We ran r2SCAN ΔSCF on C on Si's site next to O on N's site in β-Si3N4 in P63/m (charge +1, on the N site with 3 Si at 1.73 Å, atom: O with 2 Si at 1.64 to 1.65 Å, part of the defect) (remark: such values missed their lab check) and found that its O 1s BE shift referenced to the oxygen-on-nitrogen defect with charge +1 is -2.01 eV, its O 1s initial-state CLS vs. O_N (q = +1) is -2.33 eV and its core-hole screening contribution to the O 1s binding-energy shift with respect to substitutional O_N with charge +1 is 0.32 eV.

When the reaction of MoOCl4 with SiH4 to form MoO(SiH3)Cl3 and HCl in the gas phase is calculated with PW6B95-D3(BJ)//ωB97X-D3(BJ) (remark: not checked against measurements), the ΔH_rxn at 298 K is 25.5 kJ/mol.

We ran r2SCAN+rVV10 on the reaction P-O + H2O → P-OH + H-O of one molecule with one P-O bond in amorphous phosphosilicate with a 1:8 phosphorus-to-silicon atom ratio (represented by Si32P4O74) (at one 1.57 Å bond picked as typical, with the attacked P bonded to 4 O, and the leaving O to 1 P and 1 Si at an angle of 132° to the bond, before the molecule comes) (remark: the glass is a bond-switching model) and found that its net Bader charge of the phosphorus atom under attack is 3.76 e and its Bader charge on the leaving O atom is -1.59 e.

We ran ωB97M-V//ωB97X-D3(BJ) on gaseous Ru(PhEt)(dmbd) (name: (2,3-dimethylbutadiene)(ethylbenzene)ruthenium) (remark: not checked against measurements) and found that its first vertical ionization energy is 6.60 eV and its AIE is 6.00 eV.

We ran r2SCAN+rVV10 on Yb-substituted polar orthorhombic ZrO2 with Yb on 18.8% of cation sites and 4.69% of the O sites vacant to compensate it (0 GPa, Zr26Yb6O61 quasirandom supercell, single configuration, single domain, 1-axis on the long axis, 3-axis on the polarization vector as defined from cubic fluorite) (remark: the polar phase is strongly distorted) and found that its C33 at fixed internal atomic coordinates is 424 GPa.

When gaseous Sc(SiH3)Cl2 is calculated with ωB97X-D3(BJ), the molecular dipole moment is 0.46 D.

We ran r2SCAN meta-GGA on an O atom (bonded to 1 In, 1 Ga and 1 Zn at 1.78 to 2.11 Å) in InGaZnO4 (amorphous, quench rate = 3 K/ps) (pristine, quenched model 8) (remark: such values missed their lab check; a learned potential made the glass) and found that its C_Q (e²qQ/h) of ¹⁷O is -4.71 MHz and its quadrupole asymmetry parameter η is 0.69.

When ZB AlN containing 8.33% dysprosium (cation basis) (no applied stress, one SQS realization with cell contents Al44Dy4N48) is calculated with r2SCAN+rVV10, the effective coordination number of Al is 4.0, the average bond length of Al is 1.900 Å, the effective coordination number of Dy is 4.0, the average bond length of Dy is 2.191 Å, the effective coordination number of N is 3.8 and the average bond length of N is 1.908 Å.

We ran r2SCAN on r2SCAN+rVV10 geometries on a C atom (bonded to 3 H and C) of intact adsorbed SiMe3(OEt) on a-Al2O3 functionalized with OH at 7.2 groups/nm² (at a coverage of 0.90/nm²) (remark: one small patch, and a learned potential made the glass; the surface is metastable, as it has a lower form) and found that its atoms-in-molecules (AIM) charge on C in the ground state is -0.06 e, its net Bader charge of the core-ionized carbon atom, core-hole charge included is -1.10 e and its adsorbate's uptake of Bader electrons in response to core ionisation (overstates the charge transfer) is 0.07.

We ran HSE06 on r2SCAN geometries on an O atom (neighbours Ga at 1.84 Å (which has 3 O), In at 2.06 Å (6 O), Zn at 2.10 Å (5 O); 3.15 Å from the defect) at an O vacancy (charge +1; the missing O was bonded to 2 In and 2 Ga; nearest metals Ga at 1.9 Å, In at 2.3 Å, Ga at 2.5 Å, In at 2.8 Å and In at 3.6 Å) in amorphous In-Ga-Zn oxide (In:Ga:Zn = 2:3:1) (remark: not checked against measurements; a learned potential made the glass; it may ionize in a larger cell; this form is never the stable one in HSE06) and found that its isotropic ¹⁷O hyperfine constant a_iso is -38.4 MHz, its ¹⁷O hyperfine tensor eigenvalue closest to zero is -28.0 MHz, its ¹⁷O hyperfine coupling Ayy (intermediate-magnitude principal value) is -28.9 MHz and its ¹⁷O hyperfine tensor eigenvalue of greatest magnitude is -58.3 MHz.

When a freestanding (100)-oriented cubic Fm-3m ZrO2 thin film with a thickness of 5 cation layers (bare slab, symmetry preserved) is calculated with r2SCAN+rVV10 (remark: not checked against measurements; keeps its phase only while its symmetry is held; the k-mesh can miss a band edge), the ionisation energy I (mean of top and bottom faces) is 7.45 eV, the depth of the conduction band minimum below the vacuum level, averaged over both faces is 3.95 eV and the theoretical band gap Eg (counting any surface states) is 3.50 eV.

We ran r2SCAN+rVV10//rev-vdW-DF2 on the reaction HCl* → Cl* + H* on Si-terminated tetragonal MoSi2(112) precovered with 3.2 CH per nm² (1.24 nm² cell) (remark: the same calculation in rev-vdW-DF2 missed its lab check on clean surfaces' barriers) and found that its activation energy from the adsorbed reactant is 0.07 eV, its reverse barrier referenced to the products adsorbed separately is 2.38 eV and its change in transition-state energy from the clean surface, with both energies relative to the gas is -0.19 eV.